compound; space group; system; theory; remark; result
layer of adsorbed (CH3)3CN on silicon-terminated Mo3Si (110); -; simulation cell of 2.03 nm² in the surface plane; RPBE//rev-vdW-DF2; not checked against measurements; "ΔEf per adsorbate at θ = 0.5 nm⁻² (ref. CH4(g), NH3(g), H2(g)) 3.59 eV; ΔEf per adsorbate at θ = 1.0 nm⁻² (ref. CH4(g), NH3(g), H2(g)) 3.60 eV; ΔEf per adsorbate at θ = 1.5 nm⁻² (ref. CH4(g), NH3(g), H2(g)) 3.62 eV; ΔEf per adsorbate at θ = 2.0 nm⁻² (ref. CH4(g), NH3(g), H2(g)) 3.65 eV; ΔEf per adsorbate at θ = 2.5 nm⁻² (ref. CH4(g), NH3(g), H2(g)) 3.88 eV; ΔEf per adsorbate at θ = 3.0 nm⁻² (ref. CH4(g), NH3(g), H2(g)) 4.07 eV"
tetragonal Ti2CN; I4_1/amd, #141; vacancy-assisted Mo migration, ordered-alloy cell, substitutional defect at Ti as a complex with a Ti monovacancy; r2SCAN; "this method missed its lab check; diffusion in real samples may be far faster"; activation energy for diffusion including the vacancy formation energy relative to bulk titanium 9.94 eV
Ru adatom (single) on Ru(0001), top layer Ru_3Ir in composition; -; -; transition-state theory on PBEsol with r2SCAN+rVV10's prefactor; "not checked against measurements; functionals disagree on its spin; the added element's arrangement is assumed"; "rate constant k_hop(25 °C) per path, easiest direction 91 s⁻¹; rate constant k_hop(100 °C) per path, easiest direction 11000 s⁻¹; rate constant k_hop(250 °C) per path, easiest direction 2.8e+06 s⁻¹; rate constant k_hop(400 °C) per path, easiest direction 5.9e+07 s⁻¹"
amorphous HfO2 surface with an OH density of 6.7 nm⁻²; -; "reaction C6H9* + H* → BuCCH at a full inhibitor layer of 1-hexyne (bound by BuCCH + OH* → C6H9* + H2O; 5.0 per nm²), lateral cell area: 1.19 nm²"; transition-state theory on optB88-vdW//r2SCAN+rVV10; "r2SCAN+rVV10 missed its lab check on layers' densities and losses; one patch of a glass that a learned potential made; the loss may only thin the layer; the reference surface relaxed to a lower form"; "log10 of the net rate per site in s⁻¹ at 150 °C, ignoring competing reactions 7.6; log10 of the net rate per site in s⁻¹ at 250 °C, ignoring competing reactions 8.7; log10 of the net rate per site in s⁻¹ at 350 °C, ignoring competing reactions 9.5; log10 of the net rate per site in s⁻¹ at 450 °C, ignoring competing reactions 10.1"
wurtzite AlN co-doped with Ca (8.33% of cation sites) and Ti (8.33% of cation sites); -; (0001)-oriented film at 0% biaxial strain, single Al40Ca4Ti4N48 special quasirandom structure, monodomain; r2SCAN+rVV10; not checked against measurements; "stiffness tensor element c11 338 GPa; stiffness tensor element c12 141 GPa; stiffness tensor element c13 118 GPa; stiffness tensor element c33 298 GPa; stiffness tensor element c44 103 GPa"
gaseous SbCl2(OtBu); -; -; PBE0-D3(BJ); -; "Sb-Cl bond length (central atom to ligand) 2.359 angstrom; Sb-O bond length (central atom to ligand) 1.913 angstrom; IAO atomic charge at the Sb centre 1.21 e; atoms-in-molecules (AIM) charge of the central Sb atom 1.73 e"
OH-terminated amorphous SiO2 (4.1 OH nm⁻²); -; "surface O atom (bonded to Si, and to Sn of the adsorbate; 0.4 Å below the adsorbate-free surface's top heavy atom; one of 3 alike) beside the adsorbed product of the step O-H* + (O)2Sn(NMe2)2* → (O)3Sn(NMe2)* + HNMe2 (earlier: Sn(NMe2)4 binds at O-H and loses NMe2 as HNMe2, then the grafted group loses NMe2 as HNMe2 to another O-H), θ = 0.69 nm⁻²"; r2SCAN ΔSCF on r2SCAN+rVV10 geometries; "its lab check passed, but had no case like this; one small patch, and a learned potential made the glass; the surface is metastable, as it has a lower form; the product may have lower forms"; "O 1s binding energy (referenced to the vacuum level of the adsorbate-free surface, calibrated to one measured line) 537.40 eV; O 1s CLS relative to the substrate component -0.81 eV; initial-state contribution to the O 1s core-level shift relative to the substrate peak -0.28 eV; screening component of the substrate-referenced oxygen 1s binding-energy shift -0.53 eV"
the reaction NH* + O* → OH* + N* on Ni/Si-terminated NiSi(111); -; -; harmonic transition-state theory on rev-vdW-DF2; "this method missed its lab check on barriers; a much lower path may exist"; "log10(kf/s⁻¹) at 200 °C, per site at unit coverages 0.8; log10(kf/s⁻¹) at 300 °C, per site at unit coverages 3.0; log10(kf/s⁻¹) at 400 °C, per site at unit coverages 4.5; lg(k_rev/s⁻¹) at 300 °C, site-normalised, unit coverages 7.8"
the gas-phase dissociative electron attachment e⁻ + MoSF → MoF + S⁻; -; -; B2GP-PLYP-D3(BJ)//ωB97X-D3(BJ); not checked against measurements; thermochemical reaction threshold ΔE(0 K) 2.66 eV
bare Mo(110); -; ordered monolayer of the alcohol C12H26O (R-OH → RO* + ½ H2, R = dodecyl), 4.77 molecules per nm², 1 per cell; BEEF-vdW on rev-vdW-DF2 geometries; not checked against measurements; "reaction energy per molecule relative to the uncoated surface and gas-phase molecules (negative = favorable) -2.09 eV; work function Φ of the uncoated substrate 4.79 eV"
HF/hydroxylated m-ZrO2(-111), θ(HF) = 6.0 nm⁻², bridging OH before adsorption 4.5 nm⁻²; -; removal of one surface atom as H2O(g), lateral cell area of 1.33 nm²; HSE06//r2SCAN+rVV10; "not checked against measurements; a rebuilt layer, which a real surface needn't reach; an upper bound"; minimum removal energy over the sites sampled, any ligands coming from the surface 0.74 eV
the aqueous conversion of [Cu(C6H4O2)2]²⁻ (square planar, doublet, ligand bound by 4 phenolic O) to [Cu(C6H4O2)(C6H5O2)(OH)]²⁻ (square planar, doublet, ligand bound by 3 phenolic O, protonated at phenolic O); -; "balanced by liquid water; ligand, in any protonation state: catecholate"; ωB97M-V/SMD//B3LYP-D4 with no outer waters; not checked against measurements; standard free energy change ΔG° at 25 °C 36.9 kJ/mol
the aqueous equilibrium [Co(H2O)6]²⁺ + C6H4O2²⁻ ⇌ [Co(C6H4O2)(H2O)4] + 2 H2O; -; ligand, in any protonation state: catecholate; ωB97M-V/C-PCM//B3LYP-D4 with no outer waters; the same calculation in ωB97M-V/SMD missed its lab check; decadic logarithm of the complexation constant at 25 °C 32.8
diamond cubic Si; Fd-3m; Zr on Si's site, neutral, Zr relaxed off the site, 1e20 defects/cm³; HSE06 (partly with r2SCAN force constants) + T-matrix and Boltzmann transport; "the same calculation in r2SCAN missed its lab check; from a small supercell, whose images affect the defect strongly"; "reduction in lattice thermal conductivity at room temperature 63 %; increase in thermal resistivity at room temperature 9.8 m K/kW"
near-interface Ge dangling bond with three Ge back-bonds at GeO2/Ge(001); -; 0.9 Å into the Ge from interface 1, total charge 0, reaction: Ge• + HF → Ge-F + H; r2SCAN+rVV10; "one path at one site in one model; a route with other bond changes is lower; may include a change elsewhere in the stack; not checked against measurements"; forward barrier height 1.84 eV
Ni2Al3; P-3m1; Ru on Al's site, the 2d Al site; RPBE + defect scattering theory; not checked against measurements; direction-averaged residual resistivity per atomic percent in the dilute limit 55.0 μΩ cm per at.%
OH-terminated amorphous Al2O3 (7.2 OH nm⁻²); -; "O atom (bonded to C and Hf, and to Al of the surface; O-C 1.42 Å, O-Hf 2.23 Å, O-surface Al 1.78 Å) of intact adsorbed Hf(OMe)4, θ = 0.90 nm⁻²"; r2SCAN ΔSCF on r2SCAN+rVV10 geometries; "its lab check passed, but had no case like this; one small patch, and a learned potential made the glass; the surface is metastable, as it has a lower form; partly dissociated, with a bond stretched by over 18%; a bond of the surface opens"; "O 1s binding energy (referenced to the vacuum level of the adsorbate-free surface, calibrated to one measured line) 537.10 eV; O 1s CLS relative to the substrate component 1.07 eV; initial-state contribution to the O 1s core-level shift relative to the substrate peak 0.80 eV; screening component of the substrate-referenced oxygen 1s binding-energy shift 0.27 eV"
hexagonal wurtzite Al0.67Sc0.33N(0001) slab between the Ti-terminated (111) surfaces of two TiN electrodes shorted together; -; 8 cation planes thick, ordered alloy with zigzag chains of the rarer cation, rock-salt TiN strained to fit the film, single domain, with 1/3 N added for each outermost cation at its top interface; LDA on r2SCAN+rVV10 geometries; "not checked against measurements; the electrode is strained by up to 5.6%; an interface reacted; carriers spilled into the film in r2SCAN+rVV10, so barriers and fields reflect a pinned band edge, not the interface; such voltages were far off in lab checks, mostly with the wrong sign"; built-in potential Vbi (n-type Schottky barrier at the top electrode minus that at the bottom, at D = 0) -0.51 V
bare (110) face of tungsten; -; "reaction [CH2O]* + Mo(PhEt)2 → [CH2O]Mo(PhEt)* + PhEt (Mo(PhEt)2 = bis(ethylbenzene)molybdenum) at a full inhibitor layer of trimethoxy(propyl)silane (bound by Si(nPr)(OMe)3 → SiC5H13O2* + CH2O* + ½ H2; 2.0 per nm²), lateral cell area: 1.48 nm²"; optB88-vdW//r2SCAN+rVV10; not checked against measurements; E(separated products) − E(separated reactants) 1.14 eV
dissociative electron attachment to gas-phase NbO2Cl yielding O⁻ and NbOCl; -; -; CCSD(T)//ωB97X-D3(BJ); "not checked against measurements; some of this molecule's thresholds have a large triples correction"; thermochemical reaction threshold ΔE(0 K) 5.49 eV
amorphous indium gallium zinc oxide with an atomic ratio of In:Ga:Zn = 1:3:2; -; "O atom (bonded to 1 In and 2 Zn; 3.33 Å from the defect) at an O vacancy (charge +2; the missing O was bonded to 1 In and 2 Ga; nearest metals Ga at 2.2 Å, In at 2.6 Å, Ga at 3.0 Å, Zn at 3.4 Å and In at 3.5 Å)"; r2SCAN; "not checked against measurements; a learned potential made the glass; includes a lasting rearrangement of the glass; without the cell's charged background, about 0.2 eV higher per unit of positive charge; with the core hole its sign may differ"; "initial-state O 1s binding energy relative to the average for oxygen in the defect-free film -0.51 eV; initial-state oxygen 1s core-electron binding energy minus that of the same atom without the defect 0.10 eV"
dissociation C6H9NO6 ⇌ C6H8NO6⁻ + H⁺ in water; -; ligand, in any protonation state: nitrilotriacetate; ωB97M-V/SMD//B3LYP-D4 with 12 explicit outer waters; "the method's mean absolute error on like measurements is 1.1 log units; a structure keeps a stray imaginary mode"; "pKa value at 25 °C 1.2; standard reaction Gibbs energy at 25 °C 6.6 kJ/mol"
vacuum-separated Hf0.5Zr0.5O2 (001) slab containing 6 cation planes and constructed from the tetragonal structure (space group P42/nmc); -; 1 NH3 adsorbed on each side of the slab per 26 Å² cell, Hf and Zr on alternating planes, indexed to a 3.6 × 3.6 × 5.2 Å bulk cell; r2SCAN+rVV10; "not checked against measurements; the film left that phase as it relaxed, and what it became depends on the search"; "separation of cation layers 1 and 2 (layer 1 outermost, mean of the two faces) 2.672 angstrom; separation of cation layers 2 and 3 (layer 1 outermost, mean of the two faces) 2.683 angstrom; separation of cation layers 3 and 4 (layer 1 outermost, mean of the two faces) 2.665 angstrom"
H2S adsorbed on monolayer WS2 (freestanding); -; molecularly adsorbed at 0.72 per nm²; ωB97M-V//r2SCAN+rVV10; not checked against measurements; adsorption energy, defined as E(adsorbate/surface) − E(surface) − E(free adsorbate) -0.19 eV
the reaction CH3Cl* → CH3* + Cl* on Si-terminated C54-TiSi2(111); -; -; RPBE//rev-vdW-DF2; -; energy of the activated complex relative to the reactant in the gas phase 1.16 eV
an isolated pair of neutral Ir and Pt atoms; -; lowest electronic state found, relative to the separate atoms; scalar-relativistic CCSD(T); "not checked against measurements; lacks spin-orbit coupling, which matters here"; "V(r = 1.1 Å) 195.1 eV; V(r = 1.2 Å) 120.1 eV; V(r = 1.3 Å) 73.95 eV; V(r = 1.4 Å) 45.16 eV; V(r = 1.5 Å) 26.73 eV; V(r = 1.6 Å) 15.12 eV"
SiI4 adspecies on the Si termination of tetragonal MoSi2(112); -; -; optB88-vdW//rev-vdW-DF2; "the same calculation in rev-vdW-DF2 missed its lab check on binding energies; an adsorbate has partly split; some starts fell apart, so it may be short-lived"; "harmonic free energy of adsorption at 10 Pa and 200 °C -0.92 eV; harmonic free energy of adsorption at 10 Pa and 300 °C -0.67 eV; harmonic free energy of adsorption at 10 Pa and 400 °C -0.42 eV"
one Ni atom on free-standing monolayer 1H-MoS2 with two neighbouring S vacancies in the upper face; -; at the transition state for passing through; r2SCAN+rVV10; the top is a crossing of two electronic states; deformation energy, E_def, of the 2D sheet 5.23 eV
C; Fd-3m; under a constant hydrostatic tension of 2 GPa, in tension along [111], other stresses relaxed, stress and strain counted from the hydrostatic state; r2SCAN; -; "smallest carbon–carbon separation at maximum stress between atoms that were neighbours at zero strain 1.54 angstrom; d_max(C–C) at peak stress over the neighbour pairs of the undeformed lattice 1.79 angstrom"
cubic zirconium mononitride; Fm-3m, #225; vacancy-assisted Li migration, on the Zr sublattice, in a pair with one Zr vacancy; PBEsol on r2SCAN geometries; not checked against measurements; binding energy of the solute–vacancy pair (positive values mean binding) 0.00 eV
Al-substituted Pbca Hf0.5Zr0.5O2 (antipolar orthorhombic), Al/(all cations) = 12.5%, compensating O vacancy site fraction = 3.12%; -; zero pressure, one Hf14Zr14Al4O62 SQS; r2SCAN+rVV10; -; "effective coordination number (ECN) of O 3.3; mean bond length at O sites 2.097 angstrom"
otherwise hydrogen-covered germanium (001)-(2×1) surface; -; reaction PH2C(CH3)3(g) → PHC(CH3)3* + H* (dissociative adsorption) at the two atoms of one dimer (bare Ge and bare Ge), 2.56 nm² slab cell; r2SCAN+rVV10; -; "new P-Ge bond length in the product 2.32 angstrom; new H-Ge bond length in the product 1.54 angstrom"